Calculated properties

Ca3Ag3SbP2 (P-62m)
functional: PBEsol
mean atomic volume: 20.8 Å³/atom

SnTiS4, two-dimensional crystal
functional: PBE
work function: 6.63 eV